{"formula": "intermetallic Ti2Mo2Pt", "sg": "I4/mmm", "xc": "DFT-HSE06", "remark": "doubtful: it includes the strain energy of another functional's geometry", "ΔE_f [eV atom⁻¹]": -0.6}
{"formula": "strontium silver gallium germanide (SrAg2GaGe)", "sg": "I4mm", "xc": "SevenNet-0 (machine-learned potential)", "ΔE_f [eV atom⁻¹]": -0.4}